Calculated properties

Q: What does VASP (r2SCAN) give for Bi-doped Si (5×10¹⁶ cm⁻³) under a strain of +0.6% (remark: the next with an even envelope)?
A: The splitting to the next level is 8.19 meV.

Q: What does our DFT code (PBEsol) give for Si: silicon with 3 N added, in charge state −1, structure 81ddc7?
A: The energy from the start is -0.45 eV.